an O vacancy with added H near the interface of amorphous Al2O3 on β-Ga2O3(-201), 1.1 Å into the amorphous Al2O3 from interface 1
functional: HSE06
remark: one site in one model; not checked against measurements
binding energy (positive if bound) relative to interstitial H 5.3 Å into the amorphous Al2O3 (Fermi level at the CBM of β-Ga2O3): 0.73 eV